First-principles data

| Compound | System | Method | Remark | Result |
|---|---|---|---|---|
| SiOCH, modeled as methylated amorphous SiO₂ with 2.8 Si-CH₃ and 1.4 OH per nm² | benzotriazole adsorbed, slab cell with a surface area of 1.45 nm² | transition-state theory on rev-vdW-DF2//r²SCAN+rVV10 | not checked against measurements; one patch of a glass that a learned potential made; the slab may have a lower form | molecular desorption activation energy from the local Arrhenius slope at 250 °C 0.80 eV; log10 of the molecular desorption rate constant in s⁻¹ at 150 °C 8.1; log10 of the molecular desorption rate constant in s⁻¹ at 250 °C 9.9; log10 of the molecular desorption rate constant in s⁻¹ at 350 °C 11.2; log10 of the molecular desorption rate constant in s⁻¹ at 450 °C 12.0 |
| clean C54-TiSi₂(001) surface | trimethoxy(propyl)silane adsorbed, slab cell with a surface area of 1.57 nm² | transition-state theory on r²SCAN+rVV10 | not checked against measurements; a lower, reacted state exists; includes a rearrangement of the surface; the slab has a lower form | molecular desorption activation energy from the local Arrhenius slope at 250 °C 2.17 eV; log10 A (s⁻¹), molecular desorption, 250 °C 21.1; log10 of the molecular desorption rate constant in s⁻¹ at 150 °C -4.7; log10 of the molecular desorption rate constant in s⁻¹ at 250 °C 0.2; log10 of the molecular desorption rate constant in s⁻¹ at 350 °C 3.6; log10 of the molecular desorption rate constant in s⁻¹ at 450 °C 6.0 |
| amorphous Al₂O₃ with 7.2 OH/nm² | HfCl4 adsorbed on a full inhibitor layer of acetylacetone (enol) (bound by Hacac + OH* → C5H7O2* + H2O; 3.6 per nm²), slab cell with a surface area of 1.11 nm² | transition-state theory on r²SCAN+rVV10 | not checked against measurements; one patch of a glass that a learned potential made; the slab has a lower form; with estimated vibrations | molecular desorption activation energy from the local Arrhenius slope at 250 °C 1.51 eV; log10 A (s⁻¹), molecular desorption, 250 °C 17.0; log10 of the molecular desorption rate constant in s⁻¹ at 150 °C -1.0; log10 of the molecular desorption rate constant in s⁻¹ at 250 °C 2.5; log10 of the molecular desorption rate constant in s⁻¹ at 350 °C 4.8 |
| bare Ru(0001) | HfCl4 adsorbed on a full inhibitor layer of trichloro(propyl)silane (bound by Si(nPr)Cl3 → SiC3H7Cl* + 2 Cl*; 1.3 per nm²), 1.57 nm² cell | transition-state theory on rev-vdW-DF2//r²SCAN+rVV10 | not checked against measurements; the inhibitors move aside, over an unknown barrier; with estimated vibrations | molecular desorption activation energy from the local Arrhenius slope at 250 °C 1.93 eV; log10 of the molecular desorption rate constant in s⁻¹ at 150 °C -5.4; log10 of the molecular desorption rate constant in s⁻¹ at 250 °C -1.0; log10 of the molecular desorption rate constant in s⁻¹ at 350 °C 2.0 |
| clean W(110) surface | pentakis(dimethylamido)tantalum adsorbed on a full inhibitor layer of acetylacetone (enol) (bound by Hacac → C5H7O2* + ½ H2; 2.7 per nm²), less one molecule per cell,, slab cell with a surface area of 1.48 nm² | transition-state theory on optB88-vdW//r²SCAN+rVV10 | not checked against measurements; with estimated vibrations | molecular desorption activation energy from the local Arrhenius slope at 250 °C 1.08 eV; log10 of the molecular desorption rate constant in s⁻¹ at 150 °C 6.7; log10 of the molecular desorption rate constant in s⁻¹ at 250 °C 9.2; log10 of the molecular desorption rate constant in s⁻¹ at 350 °C 10.9 |
| dimerized Si(100)-(2×1) slab bearing one OH per dimer along one side of the row and one H per dimer along the other | (dimethylamino)trimethylsilane adsorbed, slab cell with a surface area of 1.18 nm² | transition-state theory on HSE06-D3(BJ)//r²SCAN+rVV10 | not checked against measurements | molecular desorption activation energy from the local Arrhenius slope at 250 °C 0.76 eV; log10 of the molecular desorption rate constant in s⁻¹ at 150 °C 8.9; log10 of the molecular desorption rate constant in s⁻¹ at 250 °C 10.6; log10 of the molecular desorption rate constant in s⁻¹ at 350 °C 11.8; log10 of the molecular desorption rate constant in s⁻¹ at 450 °C 12.6 |
| β-Si3N4(0001) with 6.0 OH and 6.0 NH per nm² | trichloro(cyclopentadienyl)hafnium adsorbed, 1.50 nm² cell | transition-state theory on ωB97M-V//r²SCAN+rVV10 | not checked against measurements; includes a surface proton's move; the slab has a lower form | molecular desorption activation energy from the local Arrhenius slope at 250 °C 1.24 eV; log10 of the molecular desorption rate constant in s⁻¹ at 150 °C 4.1; log10 of the molecular desorption rate constant in s⁻¹ at 250 °C 6.9; log10 of the molecular desorption rate constant in s⁻¹ at 350 °C 8.8; log10 of the molecular desorption rate constant in s⁻¹ at 450 °C 10.1 |
| amorphous HfO₂ with 6.7 OH/nm² | HfCl4 adsorbed on a full inhibitor layer of methanesulfonic acid (bound by MeSO3H + OH* → CH3SO3* + H2O; 4.2 per nm²), less one molecule per cell,, slab cell with a surface area of 1.19 nm² | transition-state theory on rev-vdW-DF2//r²SCAN+rVV10 | not checked against measurements; one patch of a glass that a learned potential made; the reference layer relaxed to a lower form; with estimated vibrations | molecular desorption activation energy from the local Arrhenius slope at 250 °C 0.91 eV; log10 of the molecular desorption rate constant in s⁻¹ at 150 °C 6.7; log10 of the molecular desorption rate constant in s⁻¹ at 250 °C 8.8; log10 of the molecular desorption rate constant in s⁻¹ at 350 °C 10.2 |
| amorphous Si2N2O with 1.7 NH2, 3.4 OH and 3.4 NH per nm² | tricarbonyl(trimethylenemethane)ruthenium adsorbed on a full inhibitor layer of (dimethylamino)trimethylsilane (bound by SiMe3(NMe2) + H* → SiC3H9* + C2H7N; 2.5 per nm²), less one molecule per cell,, 1.18 nm² cell | transition-state theory on r²SCAN+rVV10 | not checked against measurements; one patch of a glass that a learned potential made; the slab has a lower form; with estimated vibrations | molecular desorption activation energy from the local Arrhenius slope at 250 °C 0.52 eV; log10 A (s⁻¹), molecular desorption, 250 °C 17.6; log10 of the molecular desorption rate constant in s⁻¹ at 150 °C 11.4; log10 of the molecular desorption rate constant in s⁻¹ at 250 °C 12.6 |
| bare TiN(100) surface | SiH3(NSi2H6) adsorbed, slab cell with a surface area of 1.16 nm² | transition-state theory on optB88-vdW//r²SCAN+rVV10 | not checked against measurements | molecular desorption activation energy from the local Arrhenius slope at 250 °C 1.53 eV; log10 of the molecular desorption rate constant in s⁻¹ at 150 °C 2.4; log10 of the molecular desorption rate constant in s⁻¹ at 250 °C 5.9; log10 of the molecular desorption rate constant in s⁻¹ at 350 °C 8.3; log10 of the molecular desorption rate constant in s⁻¹ at 450 °C 9.9 |
| amorphous MoO3 with 4.1 OH per nm² (a model of molybdenum's native oxide) | HfCl4 adsorbed on a full inhibitor layer of 3-hexyne (bound by hexyne + H* → C6H11*; 2.7 per nm²), less one molecule per cell,, 1.46 nm² cell | transition-state theory on rev-vdW-DF2//r²SCAN+rVV10 | not checked against measurements; one patch of a glass that a learned potential made; with estimated vibrations | molecular desorption activation energy from the local Arrhenius slope at 250 °C 0.85 eV; log10 of the molecular desorption rate constant in s⁻¹ at 150 °C 7.6; log10 of the molecular desorption rate constant in s⁻¹ at 250 °C 9.6; log10 of the molecular desorption rate constant in s⁻¹ at 350 °C 10.9 |
| a-WO₃ surface (4.1 OH nm⁻²) representing the native oxide of tungsten | bis(acetylacetonato)dioxomolybdenum adsorbed, slab cell with a surface area of 1.46 nm² | transition-state theory on optB88-vdW//r²SCAN+rVV10 | not checked against measurements; one patch of a glass that a learned potential made | molecular desorption activation energy from the local Arrhenius slope at 250 °C 1.59 eV; log10 of the molecular desorption rate constant in s⁻¹ at 150 °C 0.7; log10 of the molecular desorption rate constant in s⁻¹ at 250 °C 4.4; log10 of the molecular desorption rate constant in s⁻¹ at 350 °C 6.8; log10 of the molecular desorption rate constant in s⁻¹ at 450 °C 8.5 |
| clean Mo(110) surface | MoO2Cl2 adsorbed on a full inhibitor layer of (diethylamino)trimethylsilane (bound by SiMe3(NEt2) → C4H10N* + SiC3H9*; 1.3 per nm²), slab cell with a surface area of 1.54 nm² | transition-state theory on optB88-vdW//r²SCAN+rVV10 | not checked against measurements; with estimated vibrations | molecular desorption activation energy from the local Arrhenius slope at 400 °C 1.10 eV; log10 of the molecular desorption rate constant in s⁻¹ at 250 °C 7.5; log10 of the molecular desorption rate constant in s⁻¹ at 400 °C 9.9; log10 of the molecular desorption rate constant in s⁻¹ at 550 °C 11.4 |
| amorphous Ta₂O₅ with 4.7 OH/nm² | tricarbonyl(cycloheptatriene)molybdenum adsorbed, slab cell with a surface area of 1.27 nm² | transition-state theory on r²SCAN+rVV10 | not checked against measurements; one patch of a glass that a learned potential made; the slab has a lower form | molecular desorption activation energy from the local Arrhenius slope at 250 °C 1.30 eV; log10 A (s⁻¹), molecular desorption, 250 °C 18.8; log10 of the molecular desorption rate constant in s⁻¹ at 150 °C 3.2; log10 of the molecular desorption rate constant in s⁻¹ at 250 °C 6.2; log10 of the molecular desorption rate constant in s⁻¹ at 350 °C 8.2; log10 of the molecular desorption rate constant in s⁻¹ at 450 °C 9.6 |
| amorphous TiO₂ with 4.1 OH/nm² | HfCl4 adsorbed on a full inhibitor layer of ethanol (bound by EtOH + OH* → C2H5O* + H2O; 4.1 per nm²), slab cell with a surface area of 1.46 nm² | transition-state theory on r²SCAN+rVV10 | not checked against measurements; one patch of a glass that a learned potential made; with estimated vibrations | molecular desorption activation energy from the local Arrhenius slope at 250 °C 1.83 eV; log10 A (s⁻¹), molecular desorption, 250 °C 18.5; log10 of the molecular desorption rate constant in s⁻¹ at 150 °C -3.3; log10 of the molecular desorption rate constant in s⁻¹ at 250 °C 0.9; log10 of the molecular desorption rate constant in s⁻¹ at 350 °C 3.7 |
| wurtzite-type CoO(0001) surface with a bridging OH coverage of 5.7 nm⁻² (model of the native oxide of Co) | MoO2Cl2 adsorbed, slab cell with a surface area of 1.40 nm² | transition-state theory on HSE06-D3(BJ)//r²SCAN+rVV10 | not checked against measurements; includes a rearrangement of the surface | molecular desorption activation energy from the local Arrhenius slope at 250 °C 2.98 eV; log10 of the molecular desorption rate constant in s⁻¹ at 150 °C -17.9; log10 of the molecular desorption rate constant in s⁻¹ at 250 °C -11.1; log10 of the molecular desorption rate constant in s⁻¹ at 350 °C -6.5; log10 of the molecular desorption rate constant in s⁻¹ at 450 °C -3.2 |
| clean Cu(111) surface | butyltrihydroxysilane adsorbed, slab cell with a surface area of 0.88 nm² | transition-state theory on optB88-vdW//r²SCAN+rVV10 | not checked against measurements; crowded by its periodic images | molecular desorption activation energy from the local Arrhenius slope at 250 °C 0.94 eV; log10 of the molecular desorption rate constant in s⁻¹ at 150 °C 6.9; log10 of the molecular desorption rate constant in s⁻¹ at 250 °C 9.1; log10 of the molecular desorption rate constant in s⁻¹ at 350 °C 10.5; log10 of the molecular desorption rate constant in s⁻¹ at 450 °C 11.5 |
| clean Pt(111) surface | tricarbonyl(trimethylenemethane)ruthenium adsorbed on a full inhibitor layer of ethanol (bound by EtOH → C2H5O* + ½ H2; 4.2 per nm²), less one molecule per cell,, slab cell with a surface area of 1.67 nm² | transition-state theory on r²SCAN+rVV10 | not checked against measurements; with estimated vibrations | molecular desorption activation energy from the local Arrhenius slope at 250 °C 0.67 eV; log10 A (s⁻¹), molecular desorption, 250 °C 17.6; log10 of the molecular desorption rate constant in s⁻¹ at 150 °C 9.6; log10 of the molecular desorption rate constant in s⁻¹ at 250 °C 11.1; log10 of the molecular desorption rate constant in s⁻¹ at 350 °C 12.1 |
| bare Co(0001) | bis(ethylcyclopentadienyl)ruthenium adsorbed on a full inhibitor layer of 3-hexyne (bound by hexyne → C6H9* + ½ H2; 3.4 per nm²), less one molecule per cell,, 1.47 nm² cell | transition-state theory on r²SCAN+rVV10 | not checked against measurements; with estimated vibrations | molecular desorption activation energy from the local Arrhenius slope at 250 °C 0.71 eV; log10 A (s⁻¹), molecular desorption, 250 °C 18.2; log10 of the molecular desorption rate constant in s⁻¹ at 150 °C 9.8; log10 of the molecular desorption rate constant in s⁻¹ at 250 °C 11.4; log10 of the molecular desorption rate constant in s⁻¹ at 350 °C 12.5 |